Calculated properties

At the DFT-r2SCAN level, L12 Pd3Au (space group Pm-3m) (remark: doubtful: it includes the strain energy of another functional's geometry) shows an energy of mixing from Pd and Au in the Fm-3m structure of -61.96 meV/atom.
At the r²SCAN+rVV10 level, L10 AuPd shows an energy of mixing from Pd and Au in the Fm-3m structure of -92.35 meV/atom.